DFT results

With SCAN+rVV10, we obtain for barium monosulfide (space group R3m, #160) a calculated band gap of 2.6 eV. Experiment gives BaS (rock salt, Fm-3m) a band gap of 3.8 eV (indirect).

With DFT (PBEsol), we obtain for the Zr-Au-Ga compound Zr2AuGa (space group Pmmm, #47) a calculated band gap of 0.0 eV.

Calculations on BaMoF6 (space group R-3m) with PBEsol+U yield a largest spin moment on one atom of 1.343 μB.

With DD-r2SCANH, we obtain for AuIn5S4Se4 (space group P-42m, #111) (at the lattice parameters of AgIn5S4Se4) a calculated smallest direct gap of 1.280 eV.

Calculations on hafnium(IV) oxide (space group Pmn21, #31) (under +2.25% shear between [100] and [010]) with DFT (LDA) yield a calculated smallest direct gap of 3.896 eV. As measured, unstrained HfO2 (phase not stated) has a smallest direct gap of 5.9 eV.

With DFT (r2SCAN), we obtain for In2S2Te (space group I41md, #109) an elastic Debye temperature of 175.6 K.

With rev-vdW-DF2, we obtain for Sb2Te5 (space group Fdd2, #43) a mean electron mass of 0.62 m_e.

Calculations on the iridium nickel indium boride IrNi2InB (space group P4/mmm, #123) with SOGGA yield a density of states within about 0.4 eV of the Fermi level of 0.467 states/eV per atom.